First-principles data

We ran r2SCAN on CaPbAl4O8 (Imm2) and found that its magnetization M is 0.00 μB per atom.